Q: What does PBE give for Hf₂ZrTiO₈ (hafnium zirconium titanium oxide) (space group P4̄2m, No. 111) (-4.5% biaxial strain in the (001) plane)?
A: The ⟨σ_∥⟩ (tension positive) is -22.72 GPa.

Task: estimate the PBEsol result for m-zirconium(IV) oxide (+0.75% uniaxial strain along [010]).
Answer: E_strain 0.499 meV atom⁻¹ and stress along the uniaxial loading direction (positive for tension) 1.857 GPa